DFT results

compound, case, theory, remark, initial-state O 1s binding-energy shift (relative to its element's mean in the defect-free film) [eV], initial-state O 1s binding-energy shift (relative to the same atom without the defect) [eV]
reduced-density amorphous InGaZnO4 (ρ = 5.24 g cm⁻³), "O atom (bonded to 1 In and 2 Ga; 3.07 Å from the defect) at an O vacancy (charge +2; the missing O was bonded to 2 In and 1 Ga; nearest metals In at 2.4 Å, Ga at 2.5 Å, In at 2.6 Å, Ga at 3.2 Å and In at 3.4 Å)", DFT (r2SCAN), "not checked against measurements; a learned potential made the glass; without the cell's charged background, about 0.2 eV higher per unit of positive charge; with the core hole its sign may differ", 1.16, 1.06